Computed values

Within r²SCAN, N on O's site next to Sc on Zr's site in monoclinic ZrO2 (space group P21/c) (in its lowest form at each charge) (remark: the spin is unsure; not checked against measurements) is found to have a transition level ε(2+/+) measured from the VBM of 0.95 eV, a dε(+2/+1)/dP, referenced to the VBM of 9 meV/GPa and a ∂(E_CBM − ε(+2/+1))/∂P of -8 meV/GPa. Interstitial Fe in wurtzite GaN (space group P63mc) (charge +2, 4 unpaired electrons, no free-carrier scattering, 1e20 defects/cm³) was studied in r2SCAN + T-matrix and Boltzmann transport (remark: this method missed its lab check on dopants that give free carriers; the defect's scattering is probably a little low; leaves out scattering by the defect's spin or reorientation), where its average rate of phonon scattering by defects at 1 THz equals 0.17 ns⁻¹, its average rate of phonon scattering by defects at 1.5 THz equals 1.1 ns⁻¹, its average rate of phonon scattering by defects at 2 THz equals 4.9 ns⁻¹, its average rate of phonon scattering by defects at 3 THz equals 110 ns⁻¹, its average rate of phonon scattering by defects at 4 THz equals 160 ns⁻¹ and its average rate of phonon scattering by defects at 6 THz equals 110 ns⁻¹. a ZrSSe (Se-Zr-S from the bottom) on SnS2 bilayer midway between AbC AcB and AbC BaC stacking (anion positions in capital letters, lowest plane first, strained to remove the lattice mismatch) was studied in optB86b-vdW (remark: not checked against measurements; sensitive to the choice of valence shells), where its relative energy ΔE (reference: AbC AcB stacking) equals 10.27 meV per unit cell and its interlayer distance between facing atomic planes equals 3.118 Å. Within rev-vdW-DF2, solid Zn2(C17H32N3)2(Et)2 (C17H32N3 has SMILES CCN(CC)C(=NC1CCCCC1)[N-]C1CCCCC1) (molecular crystal, space group P-1) is found to have a density ρ of 1.252 g cm⁻³ and a lowest optical phonon frequency at Γ of 28 1/cm. Within GGA-PBEsol, the band of the antisymmetric deformation of CH3 bonded to two Al (2 modes per cell) at the reacting site after the step O-SiMe3* + Al2Me6 → O-Al2Me5* + SiMe4 (earlier: SiMe3(NMe2) binds at O-H and loses NMe2 as HNMe2) on low-cristobalite SiO2(101) (single-silanol coverage: 4.9 nm⁻²) (cell covering 1.6 square nanometres) (remark: not checked against measurements; the product may have lower forms; rough, from few k-points) is found to have a sum of the two in-plane components of the infrared intensity per cell of 1.8 km/mol. A Cl atom (bonded to Ga, and to Ir of the surface) of intact adsorbed GaCl3 on 0.25 ML O(fcc)/Ir(111)-(2×2) (at a coverage of 0.98/nm²) was studied in r2SCAN on r2SCAN+rVV10 geometries (remark: at best metastable, as a reacted form is lower), where its initial-state Bader charge of Cl (no core hole) equals -0.47 e, its final-state Bader charge of Cl, including the core-hole charge equals 0.04 e and its ΔN_Bader of the adsorbate (core-hole state minus ground state, overestimates charge transfer) equals 0.44. An O atom (bonded to 1 In, 1 Ga and 1 Zn; 2.18 Å from the defect) at interstitial H (charge +1; as a hydroxyl; nearest metals Zn at 2.5 Å, In at 2.7 Å, Zn at 2.7 Å, In at 2.8 Å and Ga at 3.1 Å) in amorphous In-Ga-Zn oxide (In:Ga:Zn = 2:3:1) was studied in HSE06 on r2SCAN geometries (remark: such values missed their lab check; a learned potential made the glass; includes a lasting rearrangement of the glass), where its oxygen-17 quadrupolar coupling C_Q equals 5.67 MHz. An O atom (bonded to 1 In and 2 Zn; 2.89 Å from the defect) at interstitial H (charge +1; as a hydroxyl; nearest metals Zn at 2.3 Å, Zn at 2.4 Å, Zn at 2.8 Å, Zn at 2.9 Å and In at 2.9 Å) in amorphous oxide with a metal composition of In:Ga:Zn = 1:3:6 was studied in HSE06 on r2SCAN geometries (remark: such values missed their lab check; a learned potential made the glass), where its oxygen-17 quadrupolar coupling C_Q equals 5.50 MHz. CH3C(CH2)CH3 adsorbed on Al-terminated Ni2Al3(10-11) was studied in detailed balance with unit sticking on RPBE//rev-vdW-DF2 (remark: the same calculation in rev-vdW-DF2 missed its lab check on binding energies), where its log₁₀ of the desorption rate coefficient in s⁻¹ at 200 °C equals 11.0, its log₁₀ of the desorption rate coefficient in s⁻¹ at 300 °C equals 12.1 and its log₁₀ of the desorption rate coefficient in s⁻¹ at 400 °C equals 12.9. Within ωB97M-V/SMD//B3LYP-D4 with no outer waters, aqueous [Sc(C2H4NO2)2(H2O)3]⁺ (capped octahedral, singlet, ligand bound by 2 amine N and 2 carboxyl O; ligand, in any protonation state: glycinate) is found to have an E(HOMO) of -10.252 eV, a LUMO level (possibly a diffuse orbital) of 0.456 eV, a continuum-model energy of solvation of -482.1 kJ/mol and a dipole moment about the center of mass of 23.41 D. wurtzite AlN alloyed with Ga and Gd at 16.7% and 16.7% of the cation sites, respectively (stress-free, single Al32Ga8Gd8N48 special quasirandom structure, collective polarization reversal through the hexagonal-BN-like intermediate) was studied in HSE06 on r2SCAN+rVV10 geometries (remark: 4f levels left out), where its computed energy gap (at the transition state) equals 3.0 eV. Al-substituted m-phase ZrO2 (P21/c) with an Al cation fraction of 12.5% and a compensating O-vacancy fraction of 3.12% (coherent with the (001) plane of the polar phase at 0% biaxial strain, in its own most stable orientation, one SQS supercell (Zr28Al4O62)) was studied in r2SCAN+rVV10 (remark: not checked against measurements), where its computed energy gap (counting any defect levels) equals 4.2 eV. the reaction [CH3][N]1[Si]2[N]([CH3])[C]12[CH3]* → cyclo[C(CH3)(NCH3)N(CH3)Si]* on Ni/Si-terminated NiSi(010) (axes b < a < c) was studied in harmonic transition-state theory on optB88-vdW//rev-vdW-DF2 (remark: the same calculation in rev-vdW-DF2 missed its lab check on barriers; further bonds break past the saddle), where its log10(kf/s⁻¹) at 200 °C equals 7.2, its log10(kf/s⁻¹) at 300 °C equals 7.8 and its log10(kf/s⁻¹) at 400 °C equals 8.2. Within r2SCAN+rVV10, the ligand transfer O* + PCl3 → O-PCl2* + Cl*, which hands Cl to a top Al atom (originally bonded to 3 O) on adsorbate-free amorphous Al2O3 (simulation cell with a 1.11 nm² cross-section parallel to the surface) (remark: one patch of a glass that a learned potential made) is found to have an equilibrium length of the newly formed Cl-Al bond in the optimized product structure of 2.13 Å and an equilibrium length of the newly formed P-O bond in the optimized product structure of 1.65 Å. Within r²SCAN, Ce substituting for Zr (Ce_Zr) in zircon-type O4SiZr (remark: this charge state isn't settled) is found to have a Ce–O nearest-neighbour bond length for charge +1 of 2.20 Å and a distance of the Ce atom from the lattice site, charge +1 of 0.05 Å. Within HSE06 on r2SCAN geometries, an In atom (bonded to 7 O at 2.06 to 2.52 Å) in In-Ga-O in the amorphous phase (In:Ga at. ratio 2:1) (quenched sample no. 7, free of defects) (remark: such values missed their lab check, which had only other elements; a learned potential made the glass) is found to have a C_Q(¹¹⁵In) of -171 MHz.